Calculated properties

- Be3HgS3Se in P3m1: DFT-PBEsol (remark: doubtful) mean electronic relative permittivity 6.649, long-wavelength refractive index (mean over directions) 2.579
- SnAl4O8 in C2/m: rigid-ion Morse (force field) shear modulus (Hill average) 86.50 GPa, Young's modulus (Hill average) 224.9 GPa, Poisson's ratio (Hill average) 0.300, longitudinal speed of sound in a polycrystal 8.256 km/s, transverse speed of sound in a polycrystal 4.415 km/s, elastic Debye temperature 676.8 K
- NbHfLaKO6 in F-43m, under an applied pressure of 1.5 GPa: DFT-PBEsol calculated band gap 0.00 eV
- half-Heusler PtHfGe: DFT-PBE calculated band gap 1.09 eV